First-principles data

the gas-phase dissociative electron attachment e⁻ + WOCl4(OMe2) → WOCl3(OMe2)⁻ + Cl was studied in ωB97M-V//ωB97X-D3(BJ) (remark: not checked against measurements; far from the other functionals; a ground state's spin is unsure), where its thermochemical threshold energy at 0 K equals 0.68 eV.